Simulation summary

Within r²SCAN+rVV10//rev-vdW-DF2, the reaction Ru(C2H5)Cp(CO)2* + O* → Ru(C2H5)(CO)2* + cyclo[CH(O)CHCHCHCH]* on Ru(0001) (remark: the same calculation in rev-vdW-DF2 missed its lab check; only an estimate, as no saddle converged) is found to have a barrier height from the separately adsorbed reactants of 2.01 eV.
Within RPBE//rev-vdW-DF2, the reaction MoCp2Cl2* + AlH2* → MoCp2Cl* + AlH2Cl* on Mo(110) (remark: the path may rise further; the barrier may be far too high, as the path may not begin at the reactant's lowest pose; only an estimate, as no saddle converged) is found to have a barrier height from the separately adsorbed reactants of 0.70 eV.
the reaction HF* + O* → OH* + F* on Rh(111) was studied in r²SCAN+rVV10//rev-vdW-DF2 (remark: the same calculation in rev-vdW-DF2 missed its lab check; a lower minimum lies just before the saddle; the slab's lower magnetic state isn't used; the top lies below the separated reactants or products), where its barrier height from the separately adsorbed reactants equals -0.06 eV.